First-principles data

[DFT (r2SCAN)] Sc4Nb2C3O3 in P-3m1: modulus of rigidity = 145 GPa, elastic modulus (E) = 354 GPa
[DFT (r2SCAN)] Si3B10C in Cm: modulus of rigidity = 165 GPa, elastic modulus (E) = 381 GPa
[r²SCAN+rVV10] LiHg4SbTe3 in P-43m: modulus of rigidity = 13 GPa, elastic modulus (E) = 36 GPa
[DFT (r2SCAN)] Mg2SnGeP4 in Pc: modulus of rigidity = 32 GPa, elastic modulus (E) = 82 GPa
[r²SCAN+U] Cu8Fe4Sc4Sn2O21 in P1: modulus of rigidity = 44 GPa, elastic modulus (E) = 121 GPa
[r²SCAN+rVV10] Ga2SnTe in R3m: modulus of rigidity = 21 GPa, elastic modulus (E) = 55 GPa
[DFT (PBEsol)] Sr3NiPd8 in P-6m2: modulus of rigidity = 42 GPa, elastic modulus (E) = 112 GPa
[r²SCAN+rVV10] BaSi6N8 in Imm2: modulus of rigidity = 115 GPa, elastic modulus (E) = 283 GPa
[DFT (r2SCAN)] Ba2NiZn2P3 in P63/mmc: modulus of rigidity = 41 GPa, elastic modulus (E) = 102 GPa
[DFT (r2SCAN)] Th2TcAuSnTe in R3m: modulus of rigidity = 36 GPa, elastic modulus (E) = 97 GPa
[r²SCAN+rVV10] Cu9CoO5 in P2/c: modulus of rigidity = 7 GPa, elastic modulus (E) = 19 GPa
[DFT (PBEsol)] PdTe2 in P-3m1: modulus of rigidity = 30 GPa, elastic modulus (E) = 79 GPa